LDA run on SnRh₃Ge₂(101̄0) (space group P6/mmm, #191) finished: surface energy per unit area = 1.62 J/m²
r2SCAN+rVV10 run on Mo2SiS6 (space group Cmm2), (130) surface finished: surface energy per unit area = 0.84 J/m²
r2SCAN run on Ag₃GeO₄(110) (space group P4̄3n, #218) finished: surface energy per unit area = 0.61 J/m²
r2SCAN run on K2Si4O9 (space group P63/m), (10-10) surface finished: surface energy per unit area = 1.50 J/m²